Computed values

## AlPtU(10-10) surface (P-62m, hexagonal), film thickness 5.9 Å
DFT (PBEsol) results
WF: 3.00 eV

## AlCuTi(11-20) surface (P-6m2, hexagonal), film thickness 10.5 Å
vdW-DF-C09 results
WF: 4.19 eV

## InCu4Au4(100) surface (I4/m, tetragonal), film thickness 16.1 Å
r2SCAN meta-GGA results
WF: 4.44 eV

## TiWB2 (Pmc21), (010) surface, 9.0 Å film
HSE06 hybrid DFT results
WF: 4.43 eV

## MoWGe2Si2(110) surface (P4/mmm, tetragonal), film thickness 9.2 Å
HSE06 hybrid DFT results
WF: 4.27 eV

## Ga6Co5(001) surface (Immm, orthorhombic), film thickness 18.0 Å
DFT (PBEsol) results
WF: 4.78 eV

## RuMoGe4(010) surface (P21/m, monoclinic), film thickness 3.5 Å
BEEF-vdW results
WF: 4.75 eV

## NiCo3Fe3(11-20) surface (R3m, rhombohedral), film thickness 4.9 Å
r2SCAN meta-GGA results
WF: 4.22 eV

## Cu2ScCaGe2(11-20) surface (P-3m1, trigonal), film thickness 4.2 Å
r2SCAN meta-GGA results
WF: 3.74 eV

## Cu3Ag5(100) surface (I4mm, tetragonal), film thickness 5.9 Å
r²SCAN+SOC results
WF: 4.33 eV

## AgPt(10-11) surface (R-3m, rhombohedral), film thickness 9.6 Å
MS-PBEl results
WF: 4.66 eV

## IrLaSb(10-10) surface (P-62m, hexagonal), film thickness 12.9 Å
DFT (PBEsol) results
WF: 2.80 eV

## MoTa3(100) surface (C2/m, monoclinic), film thickness 9.2 Å
DFT (PBEsol) results
WF: 4.74 eV

## Pd8Ti(001) surface (I4/mmm, tetragonal), film thickness 7.7 Å
BLYP results
WF: 4.46 eV

## RhIr(100) surface (Pmmn, orthorhombic), film thickness 12.1 Å
r2SCAN meta-GGA results
WF: 4.69 eV

## AlPdZr2(110) surface (P4/mmm, tetragonal), film thickness 6.4 Å
HSE06 hybrid DFT results
WF: 3.91 eV

## Sn4Co(110) surface (Ccce, orthorhombic), film thickness 8.2 Å
HSE06 hybrid DFT results
WF: 4.37 eV

## BaLa4 (I4/mmm), (101) surface, 3.7 Å film
r²SCAN+SOC results
WF: 2.79 eV

## Ca4PdIn (C2/c), (010) surface, 13.8 Å film
vdW-DF2 results
WF: 2.11 eV

## MnZrP(010) surface (Pnma, orthorhombic), film thickness 5.4 Å
HSE06 hybrid DFT results
remark: doubtful
WF: 3.81 eV

## Ga2Pd2ScY(11-20) surface (P-3m1, trigonal), film thickness 8.8 Å
HSE06 hybrid DFT results
WF: 4.11 eV

## SnZrTeS3, P_S (site 1 of 3) in a sheet, 1 of 18 replaced
DFT (PBEsol) results
remark: doubtful
WF: 5.75 eV

## TaRh3 (P63/mmc), (0001) surface, 13.3 Å film
HSE06 hybrid DFT results
WF: 4.80 eV

## CrNb4N5(110) surface (I4/m, tetragonal), film thickness 9.7 Å
DFT (PBEsol) results
WF: 3.43 eV

## WYO4(010) surface (Cmmm, orthorhombic), film thickness 6.9 Å
r2SCAN meta-GGA results
WF: 3.78 eV

## CrTa8(110) surface (I4/mmm, tetragonal), film thickness 6.9 Å
DFT (PBEsol) results
WF: 4.90 eV

## Au2ScY2(100) surface (P4/mbm, tetragonal), film thickness 11.9 Å
r²SCAN+SOC results
WF: 3.30 eV

## Hf5C4N(100) surface (I4/m, tetragonal), film thickness 10.9 Å
HSE06 hybrid DFT results
remark: doubtful
WF: 3.40 eV

## ScAgSn (P-6m2), (11-20) surface, 9.3 Å film
SCAN results
WF: 4.38 eV

## Sn3CdTe4(110) surface (P4/mmm, tetragonal), film thickness 15.5 Å
r²SCAN+SOC results
WF: 4.34 eV

## Pt10GeSi4(110) surface (C2/m, monoclinic), film thickness 10.7 Å
MS1 results
WF: 5.08 eV

## SrCaAuAg, (110) film, about 8 Å thick, with Cu for the outermost Ag
HSE06 hybrid DFT results
WF: 2.57 eV